Task: estimate the transition-state theory on r2SCAN+rVV10 (no better than guessing on published processes) result for the initial uptake of tricarbonyl(trimethylenemethane)ruthenium after the inhibitor 3-hexyne (100 Pa; a layer with a one-molecule gap in each cell wherever it stays) on clean Ru(0001) slab versus a β-Si3N4(0001) slab with mixed termination (6.0 OH + 6.0 NH per nm²) (precursor partial pressure 10 Pa) (remark: this method missed its lab check on sticking probabilities; first steps on ideal surfaces, not a film's selectivity; the limits are for a further step that takes 1 s or no time; the slab has a lower form; this approach missed its lab check on selectivity; uptake on Ru(0001) is rough; uptake on hydroxylated Si3N4 may be too low).
Answer: lower limit of log10 of the uptake rate on Ru(0001) over that on hydroxylated Si3N4 at 350 °C 1.5 and upper limit of log10 of the uptake rate on Ru(0001) over that on hydroxylated Si3N4 at 350 °C 4.0